First-principles data

r²SCAN with HSE06 band edges gives a Li-on-Ca substitution in monoclinic Ca3AlN3 [P2_1/c] (at (0.35, 0.72, 0.8) on a 4e lattice site) (remark: further charges may be stable) a ZPL (e⁻ capture at q = 0) of 3.01 eV, a relaxation energy for electron capture in charge state 0 of 0.65 eV, an average phonon energy ⟨ħω⟩ for electron trapping at a defect of charge 0 of 55 meV, a lower bound on the HR factor for electron capture at charge 0 of 11.8, a classical energy barrier to non-radiative electron capture by the defect in charge state 0 of 2.15 eV and a luminescence band maximum for radiative capture of an electron by the defect with charge 0 of 2.36 eV.
r²SCAN with HSE06 band edges gives a Nb-on-Ti substitution in triclinic Ti2O(PO4)2 [P-1] (crystallographic site 2i, (x, y, z) = (0.28, 0.77, 0.15)) (remark: further charges may be stable) an E_ZPL (hole capture, initial charge 0) of 3.91 eV, a structural relaxation energy after a defect of charge 0 captures a hole of 0.63 eV, a ⟨ħω⟩ (h⁺ capture, initial q = 0) of 110 meV, a lower-bound estimate of the Huang–Rhys parameter S for hole trapping in charge state 0 of 5.8, a classical NMP hole-capture barrier (initial charge state 0) of 4.23 eV and an E_em (radiative h⁺ capture, initial charge 0) of 3.28 eV.
r²SCAN+rVV10 with HSE06 band edges gives a Sn-on-Bi substitution in rhombohedral Bi6TeO12 [R-3] an E_ZPL (hole capture, initial charge -1) of 1.97 eV, a structural relaxation energy after a defect of charge -1 captures a hole of 0.93 eV, a ⟨ħω⟩ (h⁺ capture, initial q = -1) of 49 meV, a classical NMP hole-capture barrier (initial charge state -1) of 0.29 eV, an E_em (radiative h⁺ capture, initial charge -1) of 1.04 eV and a luminescence band width at 300 K for capture of a hole by the defect with charge -1 of 0.58 eV.
r²SCAN with HSE06 band edges gives interstitial O in wolframite-type InTaO4 a ZPL (e⁻ capture at q = -1) of 2.71 eV, a relaxation energy for electron capture in charge state -1 of 1.64 eV, an average phonon energy ⟨ħω⟩ for electron trapping at a defect of charge -1 of 70 meV, a lower bound on the HR factor for electron capture at charge -1 of 23.5, a classical energy barrier to non-radiative electron capture by the defect in charge state -1 of 0.17 eV and a luminescence band maximum for radiative capture of an electron by the defect with charge -1 of 1.06 eV.
r²SCAN with HSE06 band edges predicts that a vacant K site in orthorhombic KNb3O8 [Cmcm] (remark: further charges may be stable) has a ZPL (e⁻ capture at q = 0) of 3.19 eV, a relaxation energy for electron capture in charge state 0 of 1.19 eV, an average phonon energy ⟨ħω⟩ for electron trapping at a defect of charge 0 of 59 meV, a lower bound on the HR factor for electron capture at charge 0 of 20.3, a classical energy barrier to non-radiative electron capture by the defect in charge state 0 of 0.84 eV and a luminescence band maximum for radiative capture of an electron by the defect with charge 0 of 2.00 eV.
r²SCAN with HSE06 band edges gives an O antisite on the F site in rhombohedral YOF [R-3m] a ZPL (e⁻ capture at q = 0) of 5.36 eV, a relaxation energy for electron capture in charge state 0 of 1.41 eV, an average phonon energy ⟨ħω⟩ for electron trapping at a defect of charge 0 of 48 meV, a lower bound on the HR factor for electron capture at charge 0 of 29.6, a classical energy barrier to non-radiative electron capture by the defect in charge state 0 of 2.77 eV and a luminescence band maximum for radiative capture of an electron by the defect with charge 0 of 3.95 eV.
r²SCAN with HSE06 band edges predicts that Ti on Ta's site in HoTaO4 [C2/c] has a ZPL (e⁻ capture at q = 0) of 4.61 eV, a relaxation energy for electron capture in charge state 0 of 1.23 eV, an average phonon energy ⟨ħω⟩ for electron trapping at a defect of charge 0 of 53 meV, a lower bound on the HR factor for electron capture at charge 0 of 23.3, a classical energy barrier to non-radiative electron capture by the defect in charge state 0 of 2.31 eV and a luminescence band maximum for radiative capture of an electron by the defect with charge 0 of 3.38 eV.
r²SCAN with HSE06 band edges predicts that P vacancy in BaAu2P4 [Fddd] has a ZPL (e⁻ capture at q = 0) of 0.35 eV, a relaxation energy for electron capture in charge state 0 of 0.19 eV, an average phonon energy ⟨ħω⟩ for electron trapping at a defect of charge 0 of 21 meV, a lower bound on the HR factor for electron capture at charge 0 of 9.2 and a classical energy barrier to non-radiative electron capture by the defect in charge state 0 of 0.03 eV.